{"compound": "TaSi₂", "space_group": "P6₂22, no. 180", "system": "La_Si", "method": "RPBE on r²SCAN geometries", "remark": "not checked against measurements", "defect formation energy of dissolved La, chemical potentials fixed by bulk La and bulk Si [eV]": 4.87}
{"compound": "amorphous Ga-Zn oxide (Ga:Zn = 5:1)", "system": "Ga atom (bonded to 4 O; 3.74 Å from the defect) at an O vacancy holding one H (charge +1; as H on metal; the missing O was bonded to 3 Ga; nearest metals Ga at 1.8 Å, Ga at 2.1 Å, Ga at 2.9 Å, Ga at 3.1 Å and Ga at 3.7 Å)", "method": "HSE06 on r²SCAN geometries", "remark": "such values missed their lab check; a learned potential made the glass; includes a lasting rearrangement of the glass", "gallium-71 quadrupolar coupling C_Q [MHz]": 8.4}
{"compound": "amorphous InGaZnO4 (cooled at 3 K/ps)", "system": "O atom (bonded to 3 In and 1 Zn; 3.13 Å from the defect) at an O vacancy (charge +2; the missing O was bonded to 1 In, 1 Ga and 1 Zn; nearest metals In at 2.1 Å, Ga at 2.4 Å, Zn at 2.7 Å, Ga at 3.6 Å and Ga at 3.7 Å)", "method": "DFT-r2SCAN", "remark": "such values missed their lab check; a learned potential made the glass; includes a lasting rearrangement of the glass; the sign means little, as η is near 1", "¹⁷O QCC (C_Q) [MHz]": -3.09, "quadrupolar asymmetry": 0.91}
{"compound": "2×1 reconstructed Si₀.₅Ge₀.₅(100) surface, each dimer atom bearing one H, with O added at a density of 13.1 per square nanometre", "system": "recoil ejection of OH from the surface, OH launched as a whole along the outward normal, its O having 1 bond to surface Si and lying 0.26 Å below the outermost atom, 1.22 nm² surface cell, T = 0 K", "method": "HSE06 on r²SCAN geometries", "remark": "not checked against measurements", "frozen-geometry removal energy E_rem of neutral OH [eV]": 5.81}
{"compound": "monoclinic HfO2", "space_group": "P21/c", "system": "N on O's site next to Sr on Hf's site, charge +2, spin 1/2, on the O site with 3 Hf at a mean 2.08 Å, about C1 symmetry, nucleus: Hf with 7 O at 2.05 to 2.25 Å and 1 N at 2.91 Å, 2.91 Å from the atom with the most spin", "method": "DFT-HSE06", "spin density integrated over the atom's Voronoi cell [electrons]": 0.006, "Ns↑ − Ns↓ in the atom's PAW sphere [electrons]": 0.001, "p-orbital spin population in the atom's PAW sphere [electrons]": 0.001, "d-orbital spin population in the atom's PAW sphere [electrons]": 0.004}
{"compound": "Ir(CH₂CHCH₂)₃* → Ir(CH₂CHCH₂)₂(CH₂CCH₂)* + H* on Ir(211) precovered with 7.7 CO/nm²", "system": "A = 1.82 nm²", "method": "RPBE//rev-vdW-DF2", "remark": "any barrier to entering the layer is left out", "saddle-point energy with respect to the gaseous reactant [eV]": 2.76}
{"compound": "GaSb", "space_group": "F-43m, no. 216", "system": "Si_Sb substitutional defect at a 30° Shockley partial with Ga core, Burgers vector 1/6⟨112⟩, line along ⟨110⟩, glide plane (111), core structure: glide set, with its core atoms paired along the line, one defect per 17.3 Å of line", "method": "DFT-r2SCAN", "dNN(Si) at the dislocation core, q = -1 [Å]": 2.38, "q_Löwdin(Si) at the dislocation core, defect charge q = -1 [e]": -0.01, "core-centre distance of the minimum-energy site, charge -1 [Å]": 6.8, "ΔV/V (Voronoi) of its most favorable site in the clean core (q = -1) [%]": -2.5}
{"compound": "an adlayer of CH3O on Al-terminated D023-ZrAl3(110)", "system": "1.47 nm² cell", "method": "RPBE//rev-vdW-DF2", "remark": "not checked against measurements; the surface itself rearranges", "E_f/adsorbate (mean) at 8.2 per nm², gas references CH₄, H₂O and H₂ [eV]": 0.51, "E_f/adsorbate (mean) at 10.9 per nm², gas references CH₄, H₂O and H₂ [eV]": 0.74}